According to DFT (r2SCAN), Y4H11F (Cm) has a mean distance d_avg of the 11 nearest atoms from the Y site of 2.292 Å. At the SCAN level, Co3FeMnNi3 (P4mm) (+2.4% biaxial strain in the (001) plane) shows a net spin moment of 1.69 Bohr magnetons per atom. According to DFT-LDA, WO3 (Pm-3m) (+4.5% shear strain between [110] and [001]) has an energy relative to the unstrained structure of 5.914 meV per atom and a τ of 3.098 GPa. At the hybrid DFT (HSE06) level, O12Sc6Te (R-3) (at 8 GPa) shows a theoretical electronic band gap of 5.77 eV.